r²SCAN predicts that the hydrogen–fluorine complex (Hᵢ–F_{O}) in HfZrO₄ (Pc, no. 7) (an ordered alloy, in its lowest form at each charge) (remark: the pair may not be bound; not checked against measurements) has a trap level E_t − E_v (0/2+) of 2.99 eV, a pressure dependence of the (+2/0) level above E_V, d(E_T − E_V)/dP of -1 meV/GPa and a shift per unit pressure of the (+2/0) trap depth measured from the conduction band edge, E_C − E_T of 14 meV/GPa. optB88-vdW//rev-vdW-DF2 gives the reaction Ir(acac)(CO)2* + O* → Ir(CO)2* + CH3C(O)2CHC(CH3)O* on Ir(211) (acac: acetylacetonate) (remark: this method puts whole depositions too far uphill) a Δ_rE for separately adsorbed species of 0.56 eV. rev-vdW-DF2 predicts that MoO2Cl adsorbed on Si-terminated tetragonal MoSi2(112) precovered with 12.1 O per nm² (1.24 nm² cell) (remark: the surface itself rearranges; the layer rearranges into a higher form than its reference, and a lower one may exist; the layer has a lower arrangement that the search missed; may include a further rebuilding of the surface) has a net charge of the adsorbed species by Bader analysis of -1.80 e, a work-function difference between the surface with and without the adsorbate of 0.28 eV and an upper end of the adsorbate's harmonic vibrational spectrum of 720 cm^-1. r2SCAN ΔSCF gives an In atom (with a share of the trapped electrons; neighbours O at 2.10, 2.16, 2.25 and 2.26 Å; nearest metal Ga at 2.63 Å; 1.86 Å from the defect) at an O vacancy (charge 0; the missing O was bonded to 2 In and 1 Ga; nearest metals Ga at 1.7 Å, In at 1.9 Å, In at 2.7 Å, In at 3.5 Å and In at 3.6 Å) in InGaZnO₄ (amorphous) (remark: not checked against measurements; a learned potential made the glass) an In 3d XPS binding energy shift vs. the mean over In atoms in the defect-free film of -0.62 eV. rev-vdW-DF2 predicts that diffusion of the Si self-interstitial along the coincidence interface of Si-terminated CoSi2(111) with two sheets of graphene (matched at 3:7 surface cells, rotated by 10.9°, graphene strained by 0.1% and 0.1%) (remark: the same calculation in r2SCAN missed its lab check; an idealized interface; the defect's lowest form includes an antisite, and might come apart) has a migration energy along [1̄01] of 1.38 eV, a migration energy along [12̄1] of 1.38 eV, a lowest activation energy for migration along the boundary minus that in the bulk of -1.24 eV and a migration barrier in the easiest direction minus the bulk's, plus the segregation energy of -2.91 eV. LAK on r2SCAN geometries gives a Zn atom (neighbours O at 1.92, 1.97, 1.99 and 2.02 Å; nearest metal Zn at 2.71 Å; 2.52 Å from the defect) at interstitial H (charge +1; as a hydroxyl; nearest metals Zn at 2.4 Å, Zn at 2.4 Å, Zn at 2.4 Å, Zn at 2.5 Å and Zn at 2.5 Å) in amorphous In-Zn oxide (In:Zn = 1:5) (remark: such values missed their lab check; a learned potential made the glass) a ⁶⁷Zn quadrupolar coupling constant C_Q of -17.2 MHz and an asymmetry η_Q of the quadrupole coupling tensor of 0.56. HISS predicts that hydrogen interstitial close to the amorphous Al₂O₃/amorphous InGaZn₄O₇ interface (1.5 Å into the amorphous Al2O3 from interface 2, bonded to 1 O at charge +1, bonded to 2 In at charge -1, Fermi level at the VBM of amorphous InGaZn4O7, against H2 molecules) (remark: one site in one model; not checked against measurements) has an E_f (q = +1) of -3.29 eV. r2SCAN+rVV10 gives a short-circuited Ir(001)/PbTiO₃(001)/Ir(001) capacitor with a tetragonal P4mm film (17 cation planes thick, ending in PbO, fcc Ir strained to fit the film, abrupt single-domain model, planes counted from the interface that the polarization points away from) (remark: not checked against measurements) a cation–anion polar displacement along the film normal in cation plane 13 of 0.50 Å, a cation–anion polar displacement along the film normal in cation plane 14 of 0.36 Å, a cation–anion polar displacement along the film normal in cation plane 15 of 0.51 Å, a cation–anion polar displacement along the film normal in cation plane 16 of 0.36 Å and a cation–anion polar displacement along the film normal in cation plane 17 of 0.53 Å. ωB97M-V/SMD//B3LYP-D4 gives aqueous-phase rupture of the Si–O linkage in SiF₃-OSi(OH)₃, a cluster mimicking SiO₂, by OH⁻ in the presence of N(CH₃)₄⁺ (3 further explicit waters, etchant at 1 mol/L, its parts already together, associative path) (remark: this method missed its lab check; the vibrations don't confirm a saddle) a Gibbs free energy of the fourth transition state (Si-O bond cleavage) relative to the separated reactants at 25 °C of -43.0 kJ/mol. r2SCAN+rVV10 predicts that the reaction Si-C + CH3OH → Si-OCH3 + H-C of one molecule with one Si-C bond in hydrogenated amorphous silicon carbonitride (a-SiCN:H, 39 at.% H, Si₃₆N₂₂C₂₈H₅₄ cell) (at one 1.89 Å bond picked for a low product, with the attacked Si bonded to 1 H, 1 N and 2 C, and the leaving C to 1 H and 3 Si at angles of 90°, 110° and 146° to the bond) (remark: the glass is a bond-switching model) has a zero-point energy correction to the pre-reaction complex energy (relative to the free gas and the empty glass) of 0.02 eV, a zero-point energy (ZPE) contribution to the transition state energy, referenced to the isolated molecule and the empty glass of -0.13 eV and a ΔZPE of reaction (vs. free molecule + bare glass) of 0.06 eV. unimolecular rate theory on r2SCAN-D4//PBE0-D3(BJ) predicts that gaseous Al(CH2CHCH2)(CH3)2 (10 Pa in 100 Pa of N2) (remark: the same calculation in ωB97M-V missed its lab check on main-group rates) has an upper-limit log10 k_tot (k_tot in s⁻¹), single-step unimolecular dissociation, all channels, 100 °C of -11.7, an upper-limit log10 k_tot (k_tot in s⁻¹), single-step unimolecular dissociation, all channels, 200 °C of -6.4, an upper-limit log10 k_tot (k_tot in s⁻¹), single-step unimolecular dissociation, all channels, 300 °C of -3.0, an upper-limit log10 k_tot (k_tot in s⁻¹), single-step unimolecular dissociation, all channels, 400 °C of -0.6 and a lower bound on decomposition temperature T_dec, defined by a total one-step unimolecular rate of 0.01 s⁻¹ of 335 °C. ωB97X-D3(BJ) predicts that gaseous C2F5CN (name: pentafluoropropionitrile) has a zero point energy (ZPE) of 0.969 eV. one-shot HSE06 on r2SCAN+rVV10 orbitals and geometries gives an unsupported (011) nanosheet comprising 8 cationic layers of orthorhombic Pca21-HfO₂ (polar axis c, with 3 × (O replaced by 2 F) on each face per 37 Å² cell) (remark: not checked against measurements; the k-mesh can miss a band edge) a bulk-referenced electron affinity (positive polarization face) of 2.88 eV and an electron affinity of the P− face measured from the bulk E_C of 4.03 eV. dielectric-dependent range-separated hybrid r2SCAN gives Mn on S's site in free-standing monolayer 2H-WS2 a q at E_F = E_VBM + E_g/2 of 0.00 e, a most positive thermodynamically stable charge of 1 e and a smallest stable q (signed) of -1 e. r2SCAN + spin-orbit coupling predicts that L21 LuCu₂In (remark: not checked against measurements) has a ρ₀ × λ, isotropic constant electron mean free path of 13.8 ×10⁻¹⁶ Ω m². HISS predicts that amorphous indium gallium zinc oxide (In:Ga:Zn = 2:3:1 in atomic ratio) with interstitial hydrogen (174-atom sample no. 5) (remark: a learned potential made the glass; not checked against measurements) has a (+1/-1) CTL below the CBM (minimum-energy site for each charge, hydridic H only at -1) of -0.54 eV and a +1/-1 transition level depth below the conduction band edge, from the global-minimum site of each charge state of -0.41 eV. r2SCAN + Boltzmann transport with a constant mean free path predicts that SrNi₂As₂ (I4/mmm, no. 139) (r2SCAN structure) (remark: this method missed its lab check; the bands' parts of the mean Hall coefficient nearly cancel, so unequal scattering could change even its sign; so anisotropic that a polycrystal's value can lie far from the mean) has a single-band carrier concentration at 295 K from the absolute value of the mean R_H of 85.3 ×10²² cm⁻³ and a Hall mobility per nm of mean free path at 295 K of 0.0612 cm²/Vs. HSE predicts that Ga on Si's site next to interstitial Mn in diamond cubic Si (Fd-3m) (in its lowest form at each charge) has a lowest principal elastic dipole moment at charge 0 (positive sign: defect expands the lattice) of 4.9 eV, an intermediate principal elastic dipole component, charge 0 (sign convention: positive = expansive) of 6.3 eV and a highest principal component of the elastic dipole tensor, P_max (charge state 0, positive for expansion of the host) of 6.6 eV. CCSD(T)//ωB97X-D3(BJ) gives the gas-phase dissociation AlEt3 → AlEt2 + C2H5 (remark: not checked against measurements) a ΔE_diss(0 K) of 3.29 eV. LC-ωPBE-D3(BJ)/SMD//B3LYP-D4 gives the breaking of the silicon-silicon bond in Si(SiH₃)₂(OH)-SiH₃ (a molecular model of silicon) by the HF₂⁻ ion in water (6 further explicit waters, etchant at 1 mol/L, associative path) (remark: this method missed its lab check) a Gibbs free energy barrier at 25 °C (largest rise from the reactants or any preceding minimum) of 101.4 kJ/mol and a log10 of the reaction rate per bond in 1/s from the Eyring equation at 25 °C with 1 M etchant of -5.0. r2SCAN with semicore states predicts that an O atom (bonded to 3 In and 1 Zn at 2.00 to 2.32 Å) in amorphous indium gallium zinc oxide with an atomic ratio of In:Ga:Zn = 2:1:1 (defect-free, quenched sample 6) (remark: such values missed their lab check; a learned potential made the glass) has a C_Q (e²qQ/h) of ¹⁷O of -3.06 MHz. RPBE predicts that the Ru monomer on Co(0001) with a quarter of the first-layer atoms replaced by Mo (remark: not checked against measurements; functionals disagree on its spin; the added element's arrangement is assumed) has a minimum activation energy for surface diffusion by hopping of 0.209 eV. transition-state theory on r2SCAN+rVV10 with PBEsol's prefactor gives an isolated Rh adatom on Rh(111) biaxially compressed by 1.5% (remark: not checked against measurements; the slab's magnetism may be an artefact) a per-path rate constant for hopping in the lowest-barrier direction at 25 °C of 2.5e+10 s⁻¹ and a per-path rate constant for hopping in the lowest-barrier direction at 100 °C of 5.9e+10 s⁻¹. HSE06 (partly with r2SCAN force constants) + T-matrix and Boltzmann transport gives gallium incorporated on the indium sublattice (Ga_{In}) in bixbyite In₂O₃ (Ia3̄, no. 206) (S6-symmetric In site, charge +2, no free-carrier scattering, 1e20 defects/cm³) (remark: the same calculation in r2SCAN missed its lab check on dopants that give free carriers; the defect's scattering is probably a little low; rough, as an atom is too loosely held to be harmonic) a k_L (T = 200 K) of 13.4 W m-1 K-1, a k_L (T = 400 K) of 7.19 W m-1 K-1 and a k_L (T = 600 K) of 5.22 W m-1 K-1.